Simulation summary

Calculations on Mg2Cu2Si3 (C2/m) with BLYP yield a calculated band gap of 0.00 eV.
With EV93, we obtain for Ag1 Fe8 (I4/mmm) a density of states within about 0.2 eV of the Fermi level of 0.780 states/eV per atom, a spin polarisation near the Fermi level of -53.09 % and a largest spin moment on one atom of 2.565 μB.
Calculations on As2 Fe1 Rh1 Sr1 (C2) with r²SCAN-L (remark: doubtful: it includes the strain energy of another functional's geometry) yield an energy relative to the I-4m2 order of -28.24 meV/atom.
Calculations on Ag2 Sm1 Zn1 (R-3m) with GGA-PBEsol yield a magnetic moment of 1.50 μB/atom.
With LDA, we obtain for CrNb4 (I4/m) a density of states within about 0.2 eV of the Fermi level of 1.259 states/eV per atom.
Calculations on Fe1 Pd1 Pt2 (Pmmm) with PET-OMat-S (machine-learned potential) yield a lowest optical phonon at the zone centre (negative if imaginary) of 87.77 cm⁻¹.
Calculations on Cu3AgCd2Si2S8 (C2) with GGA-PBEsol yield a hole mass (harmonic mean over directions) of 0.483 m_e.
With PET-OMat-S (machine-learned potential), we obtain for As2 Ce1 Pd1 (P4/nmm) a formation energy of -0.94 eV/atom.
With HSE06, we obtain for BeMgGe2P4 (I-4) a calculated band gap of 1.96 eV.
With r²SCAN, we obtain for Hf1 Pd1 S6 Zr1 (P1) (under biaxial strain of +2% in the (010) plane) a hole mass (harmonic mean over directions) of 0.705 m_e.
With GAM, we obtain for As7 In8 Sb1 (P-4m2) (under biaxial strain of +1.2% in the (001) plane) a calculated band gap of 0.00 eV.
With GGA-PBEsol, we obtain for Ba2SrZr3O9 (Pm) (on the lattice of Ba2SrTi3O9) an electron effective mass of 0.59 m_e.